Calculated properties

| Crystal | Space group | System | measured | Theory | Remark | Result |
|---|---|---|---|---|---|---|
| Ge1 Mn3 Nb2 | R-3m | neutral Ge on the Nb site (GeNb), 24-atom cell, from the pure elements | - | revTPSS | doubtful: it includes the strain energy of another functional's geometry | defect formation energy 0.9 eV |
| P3 Sc4 Te1 | P63/mmc | P-site N (NP) (site 1 of 2), 1 in 18 | - | r2SCAN | - | substitution energy 0.8 eV |
| Al1 In3 P2 Sb2 | Fmm2 | - | - | GW (G₀W₀@r2SCAN) | - | theoretical maximum bandgap in the neighbourhood of the Fermi energy 0.685 eV; theoretical energy gap between occupied and unoccupied states 0.685 eV |
| CoAl6Ge2 | P31m | neutral Al vacancy (10-fold site), 27-atom cell | - | r2SCAN | - | N(E) within ~0.4 eV of EF 0.293 states/eV per atom |
| C1 Hf1 Sb1 Zr1 | P63mc | - | - | r2SCAN | - | a 3.438 Å; lattice parameter c 13.80 Å |
| Al1 Mo1 Pt1 Ti1 W4 | Pm | - | - | PBEsol | - | theoretical band-gap energy 0.0 eV |
| Ba2 Ca1 Se4 Sr1 | P2/m | - | - | HSE06 | - | formation energy from the elements -2.2 eV per atom |
| Cu1 Ge1 Zr1 | Pnma | - | - | r2SCAN | - | cell volume per atom 16 A^3/atom |
| In1 Sb1 Sn1 | P3m1 | In-site Zn (ZnIn), 1 in 9 | - | HSE06 | - | N(E) within ~0.4 eV of EF 0.380 states/eV per atom |
| Ag1 Al1 Mg2 Se4(100) | I-42m | 14.9 Å film | - | r2SCAN | - | conduction band minimum below the vacuum level 4.6 eV |
| Ga3 Nb4 V1(101) | I4/mcm | 11.1 Å film | - | r2SCAN | - | E_vac − EF 4.0 eV |
| orthorhombic V2O5 | Pmmn | vanadium-site Cu (Cu_V), 1 in 8 | - | PBEsol | - | net spin magnetisation per cell 2 Bohr magnetons; largest single-site spin moment (m_max) 1.249 Bohr magnetons |
| cubic quadruple perovskite CaMn7O12 | - | O-site F (FO), 8.33% F | - | r2SCAN | not the ground state | a 7.430 Å; average bond length at the dopant site (3 nearest neighbors) 2.044 Å; atomic volume change ΔΩ/Ω0 2.935 % |
| Lu2 Te3 | R-3 | Lu-site Zr (ZrLu) (site 2 of 3), 1 in 12 | - | PBEsol | doubtful | net spin magnetisation per cell 0.111 Bohr magnetons; largest single-site spin moment (m_max) 0.048 Bohr magnetons |
| Co2 Cu1 Ti3(10-10) | P-3m1 | 3.6 Å film | - | PBEsol | - | surface energy 2.3 J/m^2 |
| Br1 F2 Hg1 Rb1(110) | P21/m | 3.9 Å film | - | r2SCAN | - | theoretical band-gap energy 3.5 eV |
| Sr2SnO4 | Pbam | neutral Sr vacancy, 28-atom cell | - | PBEsol | - | net spin magnetisation per cell 2 Bohr magnetons; largest single-site spin moment (m_max) 0.291 Bohr magnetons |
| Ag13 In2(110) | P-1 | 7.8 Å film | - | r2SCAN | - | E_vac − EF 4.2 eV |
| Ir1 P1 Te1(001) | P213 | 9.0 Å film | - | r2SCAN | - | surface energy 1.2 J/m^2 |
| Ag2 Ir1 Zn8 | Immm | Ag-site Pt (PtAg), 1 in 8 | - | r2SCAN | - | a 4.197 Å; b-axis lattice constant 6.775 Å; lattice parameter c 11.46 Å; average bond length at the dopant site (10 nearest neighbors) 2.624 Å; atomic volume change ΔΩ/Ω0 -0.346 % |
| Hf1 Sb2 | P4/nmm | neutral vacant Hf site (VHf), 24-atom cell, Sb-rich | - | HSE06 | doubtful: it includes the strain energy of another functional's geometry | defect formation energy 1.5 eV |
| Se6 Ta1 Zr2 | P-1 | - | - | rVV10 | - | N(E) within ~0.4 eV of EF 0.363 states/eV per atom |
| Al3 Au1 Pt2 Zr3 | P-62m | - | - | PBEsol | - | K0 158 GPa |
| O1 Se1 U1 | P4/nmm | - | ordered moment 2.2 μB (tetragonal, for U, neutron diffraction) | MS0 | - | largest single-site spin moment (m_max) 2.067 Bohr magnetons |